SnSiO4 (space group C2), biaxially strained by +3% in the (010) plane by LDA -> longest Sn bond length in the first coordination shell 1.932 Å, lattice strain perpendicular to the (010) planes -1.871 %